dihafnium nitride [P4_2/mnm, No. 136], (001)-plane biaxial strain: +3.6%
functional: DFT (PBEsol)
lattice parameter along the a axis: 5.479 angstrom
lattice parameter c: 3.168 angstrom
ρ: 12.96 g/cm^3
average nearest-neighbor distance: 2.227 angstrom
smallest first-neighbour distance of hafnium: 2.227 angstrom
maximum distance from Hf to its first-shell neighbors: 2.309 angstrom

WMo3Te8 [Imm2, No. 44]
functional: rVV10
lattice parameter along the a axis: 3.599 angstrom
unit-cell edge length b: 28.47 angstrom
lattice parameter c: 6.233 angstrom
ρ: 7.762 g/cm^3
average nearest-neighbor distance: 2.765 angstrom
smallest first-neighbour distance of tungsten: 2.765 angstrom

Be8VZn4 [I4/mmm, No. 139]
functional: DFT (PBE)
lattice parameter along the a axis: 7.775 angstrom
lattice parameter c: 4.399 angstrom

KNaNiF4 [Fmm2, No. 42], (001)-plane biaxial strain: -0.5%
functional: r2SCAN meta-GGA
lattice parameter along the a axis: 5.545 angstrom
unit-cell edge length b: 5.549 angstrom
lattice parameter c: 12.44 angstrom
ρ: 3.414 g/cm^3
average nearest-neighbor distance: 2.107 angstrom
smallest first-neighbour distance of potassium: 2.446 angstrom